Formula & Space group & System & Theory & Remark & Result \\
\hline
chalcopyrite MgSiP2 & I-42d & +1% uniaxial strain along [100] & PBEsol+D3(BJ) & - & directionally averaged hole effective mass (harmonic mean) 0.341 m₀; median photon energy of the optical transitions 4.418 eV; E(ε) − E(0) 0.406 meV per atom; σ (uniaxial, tension positive) 0.677 GPa \\
YAgSi & P6$_{3}$/mmc, hexagonal & - & DFT (LDA) & - & DOS within ~0.2 eV of E$_{F}$ 0.388 states/eV per atom \\
C5H5Cl3Ti & P21/m & at 0.5 GPa & HSE06+D3(BJ) & doubtful & directionally averaged hole effective mass (harmonic mean) 3.667 m₀ \\
Mo$_{3}$Sb & Pm$\bar{3}$n, cubic & biaxial ε$_{∥}$ = +3%, (001) plane & AM05 & - & DOS within ~0.2 eV of E$_{F}$ 0.745 states/eV per atom \\